Simulation summary

formula  case  theory  remark  result
(101) surface of α-cristobalite SiO2 with a single-silanol density of 4.9 nm⁻²  Ga atom (in C2H7GaN; bonded to N and C, and to 2 O of the surface) of the adsorbed product of the step O-GaEt2* + NH3 → O-GaEt(NH2)* + C2H6 (earlier: GaEt3 binds at O-H and loses Et as C2H6), adsorbate coverage of 0.61 per nm²  r2SCAN on r2SCAN+rVV10 geometries  the product may have lower forms  Q_Bader of Ga (ground state) 1.60 e; atoms-in-molecules (AIM) charge on Ga with the core vacancy present and its charge counted 1.93 e; adsorbate Bader electron gain in the core-hole state (overstates charge transfer) 0.25
bare GaN(10-10)  surface Ga atom (bonded to 3 N, and to C of the adsorbate; 0.1 Å above the adsorbate-free surface's top heavy atom) beside intact adsorbed AlEt3, coverage 1.01 per nm²  r2SCAN on r2SCAN+rVV10 geometries  at best metastable, as a reacted form is lower  Q_Bader of Ga (ground state) 1.54 e; atoms-in-molecules (AIM) charge on Ga with the core vacancy present and its charge counted 1.81 e